| crystal | symmetry | system | method | remark | result |
|---|---|---|---|---|---|
| CuInSeS | Cc, no. 9 | (110) slab, Se-terminated, with In beneath, from the bulk band edges | hybrid DFT (HSE06) | - | electron affinity 4.63 eV |
| AgOCN | P21/m, no. 11 | (10-1) slab, O-terminated, with C beneath, from the bulk band edges | hybrid DFT (HSE06) | - | ionization energy 6.61 eV |
| monoclinic ZrO2 | P21/c, no. 14 | F_i–Al_Zr | hybrid DFT (HSE06) | Al_Zr–F_i can rearrange into a lower defect; F_i can rearrange into a lower defect | binding energy (positive if they attract) (Fermi level at mid-gap) 0.14 eV; binding energy (positive if they attract) (Fermi level at the conduction band's bottom) 0.14 eV |
| BiCuO2 | P21/m, no. 11 | Ni_Cu | r²SCAN+rVV10 with HSE06 band edges | - | zero phonon line (hole capture at charge 0) 0.92 eV; relaxation energy (hole capture at charge 0) 0.47 eV; mean phonon energy (hole capture at charge 0) 25 meV; lower bound on the Huang Rhys factor (hole capture at charge 0) 18.7; classical barrier to nonradiative capture (hole capture at charge 0) 0.11 eV; emission peak if radiative (hole capture at charge 0) 0.45 eV |
| AgPtGaO4 | Imma, no. 74 | (101) slab, terminated by a half layer of Ga, with Ag beneath | DFT (r2SCAN) | - | work function 5.36 eV |
| InGaZnO4 | P2/m | Zr migration by the interstitial mechanism, ordered crystalline, charge +4 | hybrid DFT (HSE06) | In r2SCAN a form with the displaced host atom further from the guest, or the host further rearranged, lies up to 0.9 eV below the lowest compact form | migration barrier (along [0 1 0]) 1.61 eV |
| Cu2GaAlO4 | P-3m1, no. 164 | Ga_Al, in the growth regime where the defect forms most readily | r²SCAN with HSE06 band edges | - | formation energy with Fermi level at valence band top (charge 0) 0.06 eV |
| Cs2HfF6 | P-3m1, no. 164 | Sr_Cs | r²SCAN with HSE06 band edges | further charges may be stable | unpaired electrons (charge +1) 0.00; unpaired electrons (charge 0) 1 |
| K2Ag4S3 | C2/m, no. 12 | Fe_Ag, 4i, frac. coords. 0.49 0 0.62, growth conditions minimizing the defect's E_form | r²SCAN with HSE06 band edges | further charges may be stable | formation energy with Fermi level at valence band top (charge +2) 0.11 eV; formation energy with Fermi level at valence band top (charge +1) 0.56 eV |
| In2Cr3O8 | C2/m | - | DFT (r2SCAN) | - | nearest neighbours (Cr–O) 1.90 Å; nearest neighbours (In–O) 2.12 Å |
| RuMo2Se4 | P-1, no. 2 | H_i, in the growth regime where the defect forms most readily | r²SCAN with HSE06 band edges | - | formation energy with Fermi level at valence band top (charge +1) 1.06 eV; formation energy with Fermi level at valence band top (charge 0) 1.88 eV; formation energy with Fermi level at valence band top (charge -1) 3.08 eV |
| Ge3O4 | P42/mbc, no. 135 | Va_O, at (0.33, 0.83, 0.25), Wyckoff 8g, synthesis conditions most conducive to this defect | r²SCAN with HSE06 band edges | further charges may be stable | formation energy with Fermi level in mid gap 1.75 eV |
| Hf3O3N2 | Cmcm, no. 63 | Al_Hf, crystallographic site 4c, frac. coords. [0, 0.19, 0.25] | r²SCAN with HSE06 band edges | further charges may be stable | emission width at 300 K (electron capture at charge 0) 0.60 eV |
| cubic YOF | F-43m, no. 216 | (110) slab, terminated by a half layer of YOF, with YOF beneath | DFT (r2SCAN) | - | filled surface states above valence top 0.74 eV; empty surface states below conduction bottom 0.96 eV; tensile surface stress averaged over directions 1.7 N/m |
| Ca3Al2N4 | C2/c, no. 15 | H_i | r²SCAN with HSE06 band edges | further charges may be stable | transition level above valence band (+1/-1) 2.23 eV; transition level below conduction band (+1/-1) 1.52 eV |
| DyNbO4 | I41/a, no. 88 | Va_Dy | r²SCAN with HSE06 band edges | further charges may be stable | zero phonon line (electron capture at charge -2) 4.15 eV; relaxation energy (electron capture at charge -2) 1.76 eV; mean phonon energy (electron capture at charge -2) 43 meV; lower bound on the Huang Rhys factor (electron capture at charge -2) 40.7; classical barrier to nonradiative capture (electron capture at charge -2) 0.81 eV; emission peak if radiative (electron capture at charge -2) 2.39 eV |